DFT results

Formula & Symmetry & Functional & Total magnetic moment per atom [Bohr magnetons per atom] \\
\hline
CsMn2P6O18 & P-1, triclinic & r2SCAN+U & 0.00 \\
ZrGaAl6 & Cmmm, orthorhombic & r²SCAN & 0.00 \\
LiNiPt2 & Cmmm, orthorhombic & r²SCAN & 0.00 \\
LaSc7 & Fm-3m, cubic & r²SCAN & 0.00 \\
Ca6CuZn2 & Immm & r²SCAN & 0.03 \\
Cr3O8 & Pnnm & r2SCAN+U & 0.18 \\
Ba2GdUO6 & C2/m & r2SCAN+U & 0.80 \\
ScCoNi2C & P4/mmm, tetragonal & r²SCAN & 0.36 \\
V4Mn2Al3C3 & C2/c, monoclinic & r²SCAN & 0.42 \\
CaPaNb2O8 & I-4, tetragonal & r²SCAN & 0.00 \\
Ca2V3O8 & C2/m & r2SCAN+U & 0.23 \\
Rb3PaPu3Se8 & R-3m, rhombohedral & r2SCAN+rVV10 & 1.07 \\